tetragonal O2 Ru1 (P4₂/mnm), cleavage on the (001) plane, rutile phase, mixed Ru/O termination on both faces, cut through a 1.55 Å interlayer gap by r²SCAN+rVV10 on r²SCAN geometries (remark: not checked against measurements) -> relaxed work of separation (both faces together, in the 1×1 cell) 4.51 J/m²
ordered Hf₀.₅Zr₀.₅O₂ (Pc), Ti_Hf-Y_Hf, polar orthorhombic phase, Hf and Zr in alternate (001) planes, charge 0, spin 1/2, about C1 symmetry, nucleus: Zr with 7 O at 2.03 to 2.29 Å, 2.27 Å from the atom with the most spin by hybrid DFT (HSE06) (remark: hardly checked against measurements for such a metal; a lower, rearranged state exists; the isotropic part is numerically unsure by about 3 MHz; the isotropic part lacks core polarization) -> isotropic ⁹¹Zr hyperfine coupling a 5.26 MHz
Gd-substituted polar orthorhombic HfO₂ with Gd on 6.25% of cation sites and 1.56% of the O sites vacant to compensate it, (001) layer under equibiaxial strain of -2%, one Hf₃₀Gd₂O₆₃ special quasi-random cell, domain-wall-free switching through Pbcm with oxygen displaced across the cation layers by DFT (PBEsol) (remark: the same calculation in r2SCAN+rVV10 missed its lab check; real films switch at far lower fields) -> intrinsic coercive field from the path's steepest slope (forward) 21.3 MV/cm, intrinsic coercive field from the path's steepest slope (backward) 20.8 MV/cm
OH-terminated monoclinic ZrO₂(001) (7.5 bridging OH nm⁻²), band of the bend of OH bonded to Hf and two Zr (the lower in wavenumber of 2 such; one mode per cell) at the reacting site after the step O-H* + HfCl4 → O-HfCl3* + HCl, A_cell = 1.1 nm² by rev-vdW-DF2 (remark: not checked against measurements; the product may have lower forms; less sure, as it couples to atoms that were held) -> infrared intensity (per cell, field normal to the surface) 1.2 km/mol